transition-state theory on HSE06-D3(BJ)//r²SCAN+rVV10 (no better than guessing on published processes) gives the initial uptake of tricarbonyl(trimethylenemethane)ruthenium after the inhibitor butanethiol (100 Pa; a full layer wherever it stays) on Cu$_2$O(100) (native Cu oxide model, 5.6 bridging OH/nm²) vs. a-SiO$_2$ (4.1 OH/nm²) (precursor at 10 Pa) (remark: r2SCAN+rVV10 missed its lab check on sticking probabilities; first steps on ideal surfaces, not a film's selectivity; one patch of a glass that a learned potential made; the reference surface relaxed to a lower form; the slab has a lower form; this approach missed its lab check on selectivity; uptake on oxidised Cu may be too low) a log10 of the uptake rate on oxidised Cu over that on SiO2 (150 °C) of -69.1.